Calculated properties

formula & space group & case & theory & result \\
\hline
C4F6 & R-3m & +3% biaxial strain in the (0001) plane & HISS & theoretical energy gap 8.55 eV \\
ZrMoS$_{2}$Te$_{2}$ & P3m1, no. 156 & - & RPA@r2SCAN & formation enthalpy -0.86 eV atom⁻¹ \\
Fe$_{7}$Pd & Pmmm, no. 47 & - & r2SCAN & formation enthalpy -0.02 eV atom⁻¹ \\
Bi$_{2}$Si$_{2}$O$_{7}$ & C2/m, no. 12 & +1% biaxial strain in (001), no Poisson relaxation & HSE06 & average nearest-neighbor distance ⟨d$_{NN}$⟩ 1.755 Å; minimum first-shell coordination distance d$_{min}$ of Si 1.628 Å; longest center-to-vertex distance in the Si coordination polyhedron 1.653 Å \\